Computed values

At the scalar-relativistic r²SCAN level, the K–Ca pair (neutral atoms, isolated) (lab energies for Ca on stationary K, classical scattering off the repulsive wall of the lowest electronic state found) (remark: not checked against measurements) shows a nuclear stopping cross section per target atom at a projectile energy of 203 eV of 378 eV Å², a nuclear stopping cross section per target atom at a projectile energy of 608 eV of 620 eV Å², a nuclear stopping cross section per target atom at a projectile energy of 2025 eV of 961 eV Å² and a nuclear stopping cross section per target atom at a projectile energy of 6075 eV of 1260 eV Å².
According to scalar-relativistic r²SCAN, an isolated pair of neutral Cl and Tc atoms (lowest electronic state found, classical scattering by the repulsive part of the potential, Tc striking Cl at rest, by laboratory energy) (remark: not checked against measurements) has a nuclear stopping cross section per target atom at a projectile energy of 376 eV of 561 eV Å², a nuclear stopping cross section per target atom at a projectile energy of 1129 eV of 1050 eV Å², a nuclear stopping cross section per target atom at a projectile energy of 3762 eV of 1800 eV Å² and a nuclear stopping cross section per target atom at a projectile energy of 11286 eV of 2620 eV Å².